First-principles data

## rock-salt thorium monocarbide
DFT-r2SCAN results
lattice parameter a: 5.362 angstrom
measured: a = 5.346 Å (fcc)

## CaAl2O4 (P21/m), Sn substituting for Al (site 1 of 2), 1 in 8
DFT-HSE06 results
lattice parameter a: 5.715 angstrom
b-axis lattice constant: 3.804 angstrom
cell parameter along the c axis: 7.157 angstrom
mean distance between the dopant and its 6 nearest neighbours: 2.156 angstrom
lattice volume change on a per-atom basis: 5.614 %

## monoclinic HfS2SnTe2 (P2/m)
r2SCAN+D3(BJ) results
lattice parameter a: 6.576 angstrom
b-axis lattice constant: 3.771 angstrom
cell parameter along the c axis: 6.690 angstrom
density: 6.208 g/cm^3
mean nearest-neighbor separation: 2.660 angstrom
β angle of the conventional unit cell: 96.37 °

## rhombohedral La8P3SbTe4 (R-3m)
DFT-r2SCAN results
lattice parameter a: 8.893 angstrom
cell parameter along the c axis: 22.39 angstrom

## monoclinic Al2CaO6Si (Cc)
DFT-HSE06 results
lattice parameter a: 9.649 angstrom
b-axis lattice constant: 8.637 angstrom
cell parameter along the c axis: 5.271 angstrom

## tetragonal Mo5Ta3 (I4/mmm)
DFT-r2SCAN results
lattice parameter a: 4.526 angstrom
cell parameter along the c axis: 12.80 angstrom
density: 12.95 g/cm^3
mean nearest-neighbor separation: 2.764 angstrom
shortest interatomic distance: 2.760 angstrom

## tetragonal Au4In3Sb (I4/mmm), silver at the indium position (site 1 of 2), 1 out of 12
DFT-r2SCAN results
lattice parameter a: 5.650 angstrom
cell parameter along the c axis: 11.40 angstrom
mean distance between the dopant and its 6 nearest neighbours: 2.800 angstrom
lattice volume change on a per-atom basis: -0.884 %

## Ni2CuIn2 (P3m1)
DFT-r2SCAN results
lattice parameter a: 4.240 angstrom
cell parameter along the c axis: 5.080 angstrom
density: 8.621 g/cm^3
mean nearest-neighbor separation: 2.487 angstrom
shortest interatomic distance: 2.470 angstrom

## tetragonal Al3Ga4InLa2 (P-4m2), zinc at the gallium position (site 1 of 3), 1 out of 12
DFT-r2SCAN results
lattice parameter a: 4.491 angstrom
cell parameter along the c axis: 10.57 angstrom
mean distance between the dopant and its 4 nearest neighbours: 2.551 angstrom
lattice volume change on a per-atom basis: -0.559 %

## magnesium oxide, yttrium at the magnesium position, 1 out of 27
DFT-r2SCAN results
lattice parameter a: 4.254 angstrom
mean distance between the dopant and its 6 nearest neighbours: 2.206 angstrom
lattice volume change on a per-atom basis: 4.322 %

## orthorhombic CdCu2Se4Si (Pmn2_1), niobium at the cadmium position, 1 out of 4
DFT-r2SCAN results
lattice parameter a: 8.011 angstrom
b-axis lattice constant: 6.809 angstrom
cell parameter along the c axis: 6.554 angstrom
mean distance between the dopant and its 4 nearest neighbours: 2.562 angstrom
lattice volume change on a per-atom basis: -0.299 %

## orthorhombic GeSi5 (Pmm2), boron at the silicon position (site 3 of 7), 10% B-doped
DFT-r2SCAN results
lattice parameter a: 3.778 angstrom
b-axis lattice constant: 11.31 angstrom
cell parameter along the c axis: 5.383 angstrom
mean distance between the dopant and its 4 nearest neighbours: 2.110 angstrom
lattice volume change on a per-atom basis: -6.705 %